Crystal; System; Functional; Remark; Result
HF2⁻-induced splitting of Ga(OH)F(H2O)-NHGa(OH)2(H2O) (GaN model cluster) at its Ga–N bond under aqueous conditions; 3 further explicit waters, etchant at 1 mol/L, a path on which the metal first binds the new group; PBE0-D3(BJ)/SMD//B3LYP-D4; "this method missed its lab check; the metal has fewer neighbors than in many solids, so may react far more easily than its film; the metal may hold too few waters; ωB97M-V's barriers on metals are below measured ones; forms with a further bridge, which can be much lower, were left out"; "Gibbs energy of activation at 25 °C taken as the largest increase from the reactants or any preceding minimum 62.4 kJ/mol; log10 of the Eyring rate constant per bond (s⁻¹) at 25 °C and 1 M etchant 1.9"
the aqueous cleavage of the Si-H bond of Si(OSiH3)(SiH3)2-H (a cluster model of silicon's native oxide) by OH⁻ with N(CH3)4⁺; 3 further explicit waters, etchant at 1 mol/L, its parts already together, associative path; ωB97M-V/C-PCM//B3LYP-D4; "this method missed its lab check; rough, as its top isn't a saddle"; "Gibbs energy of activation at 25 °C taken as the largest increase from the reactants or any preceding minimum 34.5 kJ/mol; base-10 logarithm of the per-bond Eyring rate in s⁻¹ at 25 °C and a pre-associated etchant concentration of 1 mol L⁻¹ 6.8"
oxidative attack of aqueous H2O2, accompanied by the H3O⁺ ion, on the In–As bond of the In(OH)2(H2O)-AsH2 cluster representing InAs; 3 further explicit waters, etchant at 1 mol/L, its parts already together, multistep oxidation; ωB97M-V/C-PCM//B3LYP-D4; "this method missed its lab check; B3LYP-D4 and ωB97M-V disagree, so the saddle may be misplaced; probably too high, as this functional overestimates saddles with a long O-O bond; the metal has fewer neighbors than in many solids, so may react far more easily than its film; the metal may hold too few waters; ωB97M-V's barriers on metals are below measured ones"; "Gibbs energy of activation at 25 °C taken as the largest increase from the reactants or any preceding minimum 113.0 kJ/mol; base-10 logarithm of the per-bond Eyring rate in s⁻¹ at 25 °C and a pre-associated etchant concentration of 1 mol L⁻¹ -7.0"
Si-O hydrolysis of SiF3-OHf(OH)3(aq) by H2O (Hf silicate cluster); 3 further explicit waters, in pure water, an alternative to the lowest path found, associative path; ωB97M-V/SMD//B3LYP-D4; "this method missed its lab check; the metal has fewer neighbors than in many solids, so may react far more easily than its film; the metal may hold too few waters; forms with a further bridge, which can be much lower, were left out"; Gibbs energy of activation at 25 °C taken as the largest increase from the reactants or any preceding minimum 48.5 kJ/mol
the aqueous cleavage of the Si-O bond of Si(OH)2F-OSi(OH)3 (a cluster model of SiO2) by H3PO4; 4 further explicit waters, etchant at 1 mol/L, associative path; r²SCAN-D4/SMD//B3LYP-D4; this method missed its lab check; "Gibbs energy of activation at 25 °C taken as the largest increase from the reactants or any preceding minimum 53.1 kJ/mol; log10 of the Eyring rate constant per bond (s⁻¹) at 25 °C and 1 M etchant 3.5"
the aqueous cleavage of the Si-O bond of Si(OSiH3)2(OH)-OH (a cluster model of SiO2) by OH⁻; 3 further explicit waters, etchant at 1 mol/L, associative path; LC-ωPBE-D3(BJ)/SMD//B3LYP-D4; this method missed its lab check; "Gibbs energy of activation at 25 °C taken as the largest increase from the reactants or any preceding minimum 59.3 kJ/mol; log10 of the Eyring rate constant per bond (s⁻¹) at 25 °C and 1 M etchant 2.4"
Ge-O bond cleavage in Ge(OH)3-OGe(OH)3 by (COOH)2(aq), with Ge(OH)3-OGe(OH)3 as a model cluster for GeO2; 3 further explicit waters, etchant at 1 mol/L, an alternative to the lowest path found, associative path; ωB97M-V/C-PCM//B3LYP-D4; this method missed its lab check; Gibbs energy of activation at 25 °C taken as the largest increase from the reactants or any preceding minimum 69.6 kJ/mol
wet-etch step in which HF and H3O⁺ in water jointly break the Y-O bond of the Y2O3 cluster model Y(OH)F(H2O)-OY(OH)2(H2O); 3 further explicit waters, etchant at 1 mol/L, its parts already together, a path on which the metal first binds the new group; ωB97M-V/C-PCM//B3LYP-D4; "this method missed its lab check; the metal has fewer neighbors than in many solids, so may react far more easily than its film; the metal may hold too few waters; ωB97M-V's barriers on metals are below measured ones; forms with a further bridge, which can be much lower, were left out"; "Gibbs energy of activation at 25 °C taken as the largest increase from the reactants or any preceding minimum 62.0 kJ/mol; base-10 logarithm of the per-bond Eyring rate in s⁻¹ at 25 °C and a pre-associated etchant concentration of 1 mol L⁻¹ 1.9"